wurtzite GaN with 4.17% B on the cation sublattice, (0001) film, +3% biaxial strain, one Ga₄₆B₂N₄₈ SQS by r²SCAN+rVV10 (remark: not checked against measurements) -> lattice parameter a 3.245 Å, cell length c 5.060 Å